Simulation summary

1. K$_{3}$NdDy$_{2}$Se$_{6}$ (space group C2/m): r2SCAN+rVV10 m$_{e}$* 0.53 m_0
2. NiV2(PO4)3 (space group P-1): r2SCAN+U m$_{e}$* 12.00 m_0
3. NaTaBr$_{6}$ (space group R$\bar{3}$): r2SCAN+rVV10 m$_{e}$* 2.10 m_0
4. Ca$_{5}$MgCl$_{12}$ (space group C2/m): r2SCAN+rVV10 m$_{e}$* 1.40 m_0
5. C$_{16}$H$_{6}$O$_{8}$Zn$_{2}$ (space group C2/c): r2SCAN+rVV10 m$_{e}$* 8.00 m_0
6. K2PtNp3O12 (space group R-3m): r²SCAN m$_{e}$* 2.20 m_0
7. RaCeAs2 (space group R-3m): r2SCAN+rVV10 m$_{e}$* 30.00 m_0
8. Cs2Ni2PtSe4 (space group Fmmm): r2SCAN+rVV10 m$_{e}$* 1.70 m_0
9. Ca$_{6}$GeO$_{8}$ (space group Fm$\bar{3}$m): r²SCAN m$_{e}$* 0.43 m_0
10. CsTmZnTe$_{3}$ (space group Cmcm): r2SCAN+rVV10 m$_{e}$* 0.49 m_0
11. BAsO$_{3}$ (space group P$\bar{1}$): r2SCAN+rVV10 m$_{e}$* 1.60 m_0
12. SiO$_{2}$ (space group C2/m): r²SCAN m$_{e}$* 0.62 m_0 [measured: SiO2 (amorphous): electron mass = 0.5 m_e (film, tunnelling effective mass, thermally grown thin oxide, Fowler-Nordheim tunnelling)]